Simulation summary

We ran r2SCAN meta-GGA on CaBeO₂ (P3₁21) and found that its theoretical density is 3.21 g/cm³, its energy relative to competing phases is 33 meV per atom and its cohesive energy E_c is 5.96 eV atom⁻¹. When orthorhombic BiCrO₃ is calculated with r2SCAN+rVV10, the theoretical density is 8.92 g/cm³, the energy relative to competing phases is 4 meV per atom and the cohesive energy E_c is 4.88 eV atom⁻¹. Experiment gives BiCrO3 (perovskite, C2/c) a density of 8.715 g/cm³ (from unit-cell volume). When CdBe2S3 (Fdd2) is calculated with r2SCAN+rVV10, the theoretical density is 3.62 g/cm³, the energy relative to competing phases is 59 meV per atom and the cohesive energy E_c is 4.08 eV atom⁻¹. We ran r2SCAN meta-GGA on ScRuZn2 (I4/mmm) and found that its theoretical density is 7.68 g/cm³, its energy relative to competing phases is -23 meV per atom, its cohesive energy E_c is 3.75 eV atom⁻¹ and its total DOS at the Fermi energy is 0.34 per eV per atom. When BaZn₂Sb₂ (Pnma) is calculated with r2SCAN meta-GGA, the theoretical density is 6.09 g/cm³, the energy relative to competing phases is -65 meV per atom and the cohesive energy E_c is 2.69 eV atom⁻¹. We ran DFT (PBEsol) on Co₇Pt (Fm3̄m) and found that its theoretical density is 11.32 g/cm³, its energy relative to competing phases is 51 meV per atom and its total DOS at the Fermi energy is 1.24 per eV per atom. We ran r2SCAN+rVV10 on BaSn2P2 (R-3m) and found that its theoretical density is 5.30 g/cm³, its energy relative to competing phases is 6 meV per atom and its cohesive energy E_c is 3.86 eV atom⁻¹. We ran r2SCAN+rVV10 on Ba₃AlSb₃ (Cmce) and found that its theoretical density is 4.96 g/cm³, its energy relative to competing phases is -29 meV per atom and its cohesive energy E_c is 3.82 eV atom⁻¹. In the lab, Ba3AlSb3 (Cmce) shows a density of 4.998 g/cm³ (orthorhombic, X-ray density). When Dy₂FeN₃ (Immm) is calculated with DFT (PBEsol), the theoretical density is 9.60 g/cm³ and the energy relative to competing phases is -9 meV per atom. We ran r2SCAN meta-GGA on Fe2Co2Al7 (C2/m) and found that its theoretical density is 4.77 g/cm³, its energy relative to competing phases is 53 meV per atom, its cohesive energy E_c is 4.29 eV atom⁻¹ and its total DOS at the Fermi energy is 0.20 per eV per atom. When Ho₂MgTiO₆ (P2₁/c) is calculated with r2SCAN meta-GGA, the theoretical density is 7.43 g/cm³ and the energy relative to competing phases is -4 meV per atom. We ran r2SCAN meta-GGA on Y₄ZnSe₃ (I4/mmm) and found that its theoretical density is 5.63 g/cm³, its energy relative to competing phases is 13 meV per atom and its total DOS at the Fermi energy is 0.34 per eV per atom. When LiMnZn₆ (P4/mmm) is calculated with r2SCAN meta-GGA, the theoretical density is 6.77 g/cm³, the energy relative to competing phases is 28 meV per atom, the cohesive energy E_c is 1.81 eV atom⁻¹ and the total DOS at the Fermi energy is 0.32 per eV per atom. When ZrCoSi (Pnma) is calculated with r2SCAN meta-GGA, the theoretical density is 6.68 g/cm³, the cohesive energy E_c is 5.84 eV atom⁻¹ and the total DOS at the Fermi energy is 0.448 per eV per atom. We ran r2SCAN+rVV10 on Au₂Al₂TeSe₃ (C2) and found that its theoretical density is 6.75 g/cm³, its energy relative to competing phases is 164 meV per atom and its cohesive energy E_c is 3.69 eV atom⁻¹. When Ba₂ThO₄ (Pbam) is calculated with r2SCAN meta-GGA, the theoretical density is 7.01 g/cm³, the energy relative to competing phases is -20 meV per atom and the cohesive energy E_c is 6.45 eV atom⁻¹. We ran r2SCAN meta-GGA on K₃La(PO₄)₂ (P2₁/m) and found that its theoretical density is 3.62 g/cm³, its energy relative to competing phases is -45 meV per atom and its cohesive energy E_c is 5.40 eV atom⁻¹. When Zr₅Sn₂C₃ (R3̄m) is calculated with r2SCAN meta-GGA, the theoretical density is 7.09 g/cm³, the energy relative to competing phases is -2 meV per atom, the cohesive energy E_c is 6.69 eV atom⁻¹ and the total DOS at the Fermi energy is 0.27 per eV per atom. When YZr₂N₃ (P3̄m1) is calculated with r2SCAN+rVV10, the theoretical density is 6.83 g/cm³, the energy relative to competing phases is 10 meV per atom, the cohesive energy E_c is 7.15 eV atom⁻¹ and the total DOS at the Fermi energy is 0.26 per eV per atom. We ran r2SCAN+rVV10 on K₂SnTe₃ (Cmce) and found that its theoretical density is 4.48 g/cm³, its energy relative to competing phases is -17 meV per atom and its cohesive energy E_c is 2.96 eV atom⁻¹. When Cu₂ZnSnS₄ (I4̄) is calculated with r2SCAN meta-GGA, the theoretical density is 4.60 g/cm³, the energy relative to competing phases is 2 meV per atom and the cohesive energy E_c is 3.62 eV atom⁻¹. Experiment gives it a density of 4.564 g/cm³ (kesterite, 300 K, X-ray). When La₃BiO₇ (Cmcm) is calculated with r2SCAN meta-GGA, the theoretical density is 7.09 g/cm³ and the cohesive energy E_c is 6.01 eV atom⁻¹. We ran vdW-DF3-opt2 on BiS₂ (C2/m) and found that its theoretical density is 6.36 g/cm³ and its energy relative to competing phases is 3 meV per atom. We ran r2SCAN meta-GGA on Y2CdTe (Cmcm) and found that its theoretical density is 6.13 g/cm³, its energy relative to competing phases is 13 meV per atom, its cohesive energy E_c is 3.86 eV atom⁻¹ and its total DOS at the Fermi energy is 0.61 per eV per atom. We ran r2SCAN meta-GGA on Sr₆Ga₇O₁₆ (I4̄3d) and found that its theoretical density is 4.16 g/cm³, its energy relative to competing phases is 30 meV per atom, its cohesive energy E_c is 5.14 eV atom⁻¹ and its total DOS at the Fermi energy is 0.07 per eV per atom. When FeNi5Al2 (Cmmm) is calculated with r2SCAN meta-GGA, the theoretical density is 7.45 g/cm³, the energy relative to competing phases is 20 meV per atom, the cohesive energy E_c is 4.78 eV atom⁻¹ and the total DOS at the Fermi energy is 0.44 per eV per atom. When Hf₃₆ZrSi₁₇C₁₈ (P6̄m2) is calculated with r2SCAN meta-GGA, the theoretical density is 10.69 g/cm³, the energy relative to competing phases is 145 meV per atom, the cohesive energy E_c is 7.09 eV atom⁻¹ and the total DOS at the Fermi energy is 0.37 per eV per atom. When Bi₅Ru₂O₁₂ (C2/m) is calculated with r2SCAN meta-GGA, the theoretical density is 8.73 g/cm³, the energy relative to competing phases is 22 meV per atom and the cohesive energy E_c is 4.29 eV atom⁻¹. When CaHf(BO₃)₂ (R3̄) is calculated with r2SCAN+rVV10, the theoretical density is 5.02 g/cm³, the energy relative to competing phases is 4 meV per atom and the cohesive energy E_c is 7.10 eV atom⁻¹. We ran r2SCAN meta-GGA on Ba3Pt2Zn2As4 (C2/m) and found that its theoretical density is 7.60 g/cm³, its energy relative to competing phases is 107 meV per atom, its cohesive energy E_c is 3.81 eV atom⁻¹ and its total DOS at the Fermi energy is 0.21 per eV per atom. When rock salt ScS (Fm3̄m) is calculated with r2SCAN+rVV10, the theoretical density is 3.65 g/cm³, the cohesive energy E_c is 5.80 eV atom⁻¹ and the total DOS at the Fermi energy is 0.503 per eV per atom. As measured, it has a density of 3.66 g/cm³ (NaCl type, 298 K). When Ag₂CdZn₃Ga₂S₈ (P1) is calculated with r2SCAN meta-GGA, the theoretical density is 4.50 g/cm³, the energy relative to competing phases is 8 meV per atom and the cohesive energy E_c is 3.30 eV atom⁻¹.